First-principles data

- Ga3Al4SbAs6 (Imm2): HSE ΔHf -0.50 eV atom⁻¹
- tetragonal ScPt5Ge(113) (P4/mmm): r²SCAN electron work function 5.05 eV